compound; symmetry; functional; formation energy per atom [eV atom⁻¹]
BiAl₂Au₅; Immm, orthorhombic; r2SCAN meta-GGA; -0.18
ScRu6Ga5; Cmmm; r2SCAN meta-GGA; -0.42